| formula | symmetry | system | functional | ΔE_f [eV] |
|---|---|---|---|---|
| Ta3BiO9 | P2_1/m, monoclinic | neutral missing bismuth atom, Bi-rich | DFT-r2SCAN | 6.8 |
| Ni2ZrSi2 | I4/mmm, tetragonal | neutral missing nickel atom, Ni-rich | DFT-r2SCAN | 1.4 |
| beta-MnO2 | - | neutral missing oxygen atom, O-rich | r2SCAN+U | 2.7 |
| InCuTe2 | I-42d, tetragonal | neutral missing copper atom, Cu-rich | r2SCAN+rVV10 | 0.1 |
| BaTaSe3 | P63/mmc | neutral Ba vacancy, Ba-rich | r2SCAN+rVV10 | 4.3 |
| BiSbTe3 | R3m, rhombohedral | neutral missing antimony atom, Sb-rich | r2SCAN+rVV10 | 1.1 |
| B-type Y2O3 | - | neutral missing oxygen atom, 2a site (0, 0, 0), O-rich conditions | DFT-r2SCAN | 6.8 |
| Si7C | P-43m | neutral C vacancy, C-rich | DFT-r2SCAN | 0.9 |
| 1T-SnS2 | - | neutral missing sulfur atom, S-rich | r2SCAN+rVV10 | 2.2 |
| In3Rh | P4_2/mnm, tetragonal | neutral missing rhodium atom, Rh-rich | DFT-r2SCAN | 1.8 |
| Ta2Sr2O7 | Cmc2_1, orthorhombic | neutral missing oxygen atom, 4a site (0, 0.15, 1.0), O-rich conditions | DFT-r2SCAN | 6.5 |
| ZrIn2 | I41/amd | neutral Zr vacancy, Zr-rich | DFT-r2SCAN | 1.5 |